Simulation summary

| crystal | space group | theory | remark | mixing energy relative to CrCo₄ and CrNi₄ in the I4/m structure [meV atom⁻¹] |
|---|---|---|---|---|
| Cr-Co-Ni compound CrCo₂Ni₂ | C2/m | rVV10 | doubtful: it includes the strain energy of another functional's geometry | 8.099 |